With r²SCAN with HSE06 band edges, we obtain for Ga on Si's site in β-Si3N4 [P63/m] (with the pure elements as reservoirs) (remark: not checked against measurements) a formation energy for E$_F$ in the middle of the band gap of 1.67 eV and a thermodynamically stable charge state at E$_F$ = E$_{VBM}$ + E$_g$/2 of -1 e.
Calculations on Fe substituting for Ge in hexagonal germanium(IV) oxide (Δμ$_i$ = 0 for all elements, relative to the elemental phases) with rev-vdW-DF2 with HSE06 band edges (remark: not checked against measurements) yield a formation energy for E$_F$ in the middle of the band gap of 2.25 eV and a thermodynamically stable charge state at E$_F$ = E$_{VBM}$ + E$_g$/2 of 0.00 e.
Calculations on W substituting for Zr in lead zirconate titanate 50/50 [R3m, no. 160] (Δμ$_i$ = 0 for all elements, relative to the elemental phases) with r²SCAN with HSE06 band edges (remark: not checked against measurements) yield a formation energy for E$_F$ in the middle of the band gap of 3.07 eV and a thermodynamically stable charge state at E$_F$ = E$_{VBM}$ + E$_g$/2 of 2 e.
With rev-vdW-DF2 with HSE06 band edges, we obtain for Fe substituting for C in 3C-carborundum (Δμ$_i$ = 0 for all elements, relative to the elemental phases) (remark: not checked against measurements) a formation energy for E$_F$ in the middle of the band gap of 4.46 eV and a thermodynamically stable charge state at E$_F$ = E$_{VBM}$ + E$_g$/2 of 1 e.
Calculations on Ge substituting for Ba in tetragonal barium metatitanate [P4mm, no. 99] (Δμ$_i$ = 0 for all elements, relative to the elemental phases) with HSE06 hybrid DFT (remark: the perfect host is probably unstable at 0 K; not checked against measurements) yield a formation energy for E$_F$ in the middle of the band gap of 4.59 eV, a thermodynamically stable charge state at E$_F$ = E$_{VBM}$ + E$_g$/2 of 2 e, a formation energy at the VBM for charge state +2 of 1.22 eV, a formation energy at the VBM for charge state +1 of 3.03 eV and a formation energy at the VBM for charge state 0 of 4.86 eV.
Calculations on vanadium (V, which isn't a vacancy) on C's site in C [Fd-3m] (with the pure elements as reservoirs) with r²SCAN with HSE06 band edges (remark: not converged with the cell's size; not checked against measurements) yield a formation energy for E$_F$ in the middle of the band gap of 8.56 eV and a thermodynamically stable charge state at E$_F$ = E$_{VBM}$ + E$_g$/2 of 0.00 e.
With rev-vdW-DF2 with HSE06 band edges, we obtain for Mg substituting for Ga in zincblende gallium(III) antimonide [F$\bar{4}$3m, no. 216] (Δμ$_i$ = 0 for all elements, relative to the elemental phases) (remark: an unsure finite-size correction; not checked against measurements) a formation energy for E$_F$ in the middle of the band gap of 0.05 eV and a thermodynamically stable charge state at E$_F$ = E$_{VBM}$ + E$_g$/2 of -1 e.
With r²SCAN+rVV10 with HSE06 band edges, we obtain for Na in an interstitial position in GeAsSe [Pnna, no. 52] (Δμ$_i$ = 0 for all elements, relative to the elemental phases) (remark: a lower state may be missing; not checked against measurements) a formation energy for E$_F$ in the middle of the band gap of -1.23 eV and a thermodynamically stable charge state at E$_F$ = E$_{VBM}$ + E$_g$/2 of 1 e.
With HSE06 hybrid DFT, we obtain for interstitial Al in monoclinic HfO2 [P21/c] (with the pure elements as reservoirs) (remark: a lower state may be missing; not checked against measurements) a formation energy for E$_F$ in the middle of the band gap of -0.37 eV, a thermodynamically stable charge state at E$_F$ = E$_{VBM}$ + E$_g$/2 of 3 e, a formation energy at the VBM for charge state +3 of -8.90 eV and a formation energy at the VBM for charge state +1 of -0.06 eV.
With r²SCAN+rVV10 with HSE06 band edges, we obtain for As in an interstitial position in gamma-indium(II) selenide (Δμ$_i$ = 0 for all elements, relative to the elemental phases) (remark: a lower state may be missing; not checked against measurements) a formation energy for E$_F$ in the middle of the band gap of 1.88 eV and a thermodynamically stable charge state at E$_F$ = E$_{VBM}$ + E$_g$/2 of 0.00 e.
Calculations on Sn substituting for Al in alpha-aluminum(III) oxide (Δμ$_i$ = 0 for all elements, relative to the elemental phases) with r²SCAN with HSE06 band edges (remark: not checked against measurements) yield a formation energy for E$_F$ in the middle of the band gap of 5.89 eV and a thermodynamically stable charge state at E$_F$ = E$_{VBM}$ + E$_g$/2 of 1 e.
Calculations on As in an interstitial position in zirconium(IV) oxide [Pca2$_1$, no. 29] (Δμ$_i$ = 0 for all elements, relative to the elemental phases) with rev-vdW-DF2 with HSE06 band edges (remark: a lower state may be missing; not checked against measurements) yield a formation energy for E$_F$ in the middle of the band gap of 5.82 eV and a thermodynamically stable charge state at E$_F$ = E$_{VBM}$ + E$_g$/2 of 3 e.
Calculations on Se substituting for P in zincblende indium monophosphide (Δμ$_i$ = 0 for all elements, relative to the elemental phases) with rev-vdW-DF2 with HSE06 band edges (remark: not checked against measurements) yield a formation energy for E$_F$ in the middle of the band gap of -0.55 eV and a thermodynamically stable charge state at E$_F$ = E$_{VBM}$ + E$_g$/2 of 1 e.
With r²SCAN with HSE06 band edges, we obtain for B substituting for Mg in magnesium aluminium oxide spinel [Fd$\bar{3}$m, no. 227] (Δμ$_i$ = 0 for all elements, relative to the elemental phases) (remark: not checked against measurements) a formation energy for E$_F$ in the middle of the band gap of 2.76 eV and a thermodynamically stable charge state at E$_F$ = E$_{VBM}$ + E$_g$/2 of 1 e.
With rev-vdW-DF2 with HSE06 band edges, we obtain for interstitial Cu in zinc-blende GeSi [F-43m] (with the pure elements as reservoirs) (remark: a lower state may be missing; not checked against measurements) a formation energy for E$_F$ in the middle of the band gap of 1.72 eV and a thermodynamically stable charge state at E$_F$ = E$_{VBM}$ + E$_g$/2 of 1 e.
With r²SCAN with HSE06 band edges, we obtain for H in an interstitial position in alpha-tellurium(IV) oxide [P4$_1$2$_1$2, no. 92] (Δμ$_i$ = 0 for all elements, relative to the elemental phases) (remark: not checked against measurements) a formation energy for E$_F$ in the middle of the band gap of -0.26 eV and a thermodynamically stable charge state at E$_F$ = E$_{VBM}$ + E$_g$/2 of 1 e.
With HSE06 hybrid DFT, we obtain for W on Al's site in YAl3N4 [Cm] (an ordered alloy, on the 2a site with 4 N neighbours at a mean 1.96 Å, with the pure elements as reservoirs) (remark: a hybrid suits this metal reservoir poorly; not checked against measurements) a formation energy for E$_F$ in the middle of the band gap of 3.02 eV, a thermodynamically stable charge state at E$_F$ = E$_{VBM}$ + E$_g$/2 of 2 e, a formation energy at the VBM for charge state +3 of -2.57 eV, a formation energy at the VBM for charge state +2 of -0.72 eV, a formation energy at the VBM for charge state +1 of 1.90 eV and a formation energy at the VBM for charge state -1 of 7.84 eV.
Calculations on Hf substituting for Mo in 2H-molybdenum(IV) telluride [P6$_3$/mmc, no. 194] (Δμ$_i$ = 0 for all elements, relative to the elemental phases) with rev-vdW-DF2 with HSE06 band edges (remark: not checked against measurements) yield a formation energy for E$_F$ in the middle of the band gap of -0.88 eV and a thermodynamically stable charge state at E$_F$ = E$_{VBM}$ + E$_g$/2 of -2 e.
Calculations on Ta in an interstitial position in zincblende boron monoarsenide (Δμ$_i$ = 0 for all elements, relative to the elemental phases) with r²SCAN with HSE06 band edges (remark: a lower state may be missing; not checked against measurements) yield a formation energy for E$_F$ in the middle of the band gap of 6.05 eV and a thermodynamically stable charge state at E$_F$ = E$_{VBM}$ + E$_g$/2 of 1 e.
Calculations on Pt on Si's site in diamond cubic Si [Fd-3m] (with the pure elements as reservoirs) with rev-vdW-DF2 with HSE06 band edges (remark: not converged with the cell's size; not checked against measurements) yield a formation energy for E$_F$ in the middle of the band gap of 0.43 eV and a thermodynamically stable charge state at E$_F$ = E$_{VBM}$ + E$_g$/2 of 0.00 e.
With rev-vdW-DF2 with HSE06 band edges, we obtain for Y substituting for Sc in ScAl$_7$N$_8$ [Cm, no. 8] (ordered alloy, chemical potentials referenced to the elemental phases) (remark: not checked against measurements) a formation energy for E$_F$ in the middle of the band gap of 1.47 eV and a thermodynamically stable charge state at E$_F$ = E$_{VBM}$ + E$_g$/2 of 0.00 e.
With r²SCAN with HSE06 band edges + a polaron self-interaction correction, we obtain for K on In's site in InAl7N8 [Cm] (an ordered alloy, with the pure elements as reservoirs) (remark: not converged with the cell's size; not checked against measurements) a formation energy for E$_F$ in the middle of the band gap of 5.43 eV and a thermodynamically stable charge state at E$_F$ = E$_{VBM}$ + E$_g$/2 of -1 e.
Calculations on Zn substituting for As in monoclinic diarsenic tritelluride (4i site, CN = 6 (Te), d$_{avg}$ = 2.88 Å, each μ equal to that of the pure element) with r²SCAN+rVV10 with HSE06 band edges (remark: not checked against measurements) yield a formation energy for E$_F$ in the middle of the band gap of -0.38 eV and a thermodynamically stable charge state at E$_F$ = E$_{VBM}$ + E$_g$/2 of -1 e.
With rev-vdW-DF2 with HSE06 band edges, we obtain for Na on Mg's site in MgO [Fm-3m] (with the pure elements as reservoirs) (remark: not checked against measurements) a formation energy for E$_F$ in the middle of the band gap of 2.75 eV and a thermodynamically stable charge state at E$_F$ = E$_{VBM}$ + E$_g$/2 of -1 e.